RbCrV₂O₇ (space group #13) by r2SCAN+U (remark: the magnetic order is undecided) → magnetic moment per atom 0.27 Bohr magnetons per atom
YIn₂N₃ (space group #36) by r2SCAN+rVV10 → density 6.15 g/cm³, E_compound − E_competing phases 94 meV atom⁻¹, cohesion energy 4.69 eV atom⁻¹
RhAs₄ (space group #11) by r2SCAN+rVV10 → formation enthalpy -0.33 eV atom⁻¹
(001)-oriented BaMn₂As₂ surface (space group #139) by r²SCAN → ionization potential (IP) 1.44 eV
BaBi₃ (space group #12) by r2SCAN+rVV10 → V/N 37.2 Å^3/atom
LiZnCo₄Mo₂N₈ (space group #111) by r²SCAN → magnetic moment per atom 0.00 Bohr magnetons per atom
Li3NbO3 (space group R-3) by r²SCAN → formation enthalpy -2.17 eV atom⁻¹
SrSn₂Sb₂As₄ (space group #164) by GGA-PBEsol → formation enthalpy -0.30 eV atom⁻¹